DFT results

- bare W(110) surface, bis(ethylcyclopentadienyl)ruthenium adsorbed on a full inhibitor layer of acetic acid (bound by AcOH → C2H3O2* + ½ H2; 7.4 per nm²), less one molecule per cell,, 1.48 nm² cell: r2SCAN+rVV10 shortest C(molecule)–C(inhibitor) distance 3.27 Å, vertical position of the precursor's Ru atom relative to the topmost non-hydrogen atom of the unperturbed layer, positive above 4.9 Å, Q_Bader(adsorbate) 0.01 e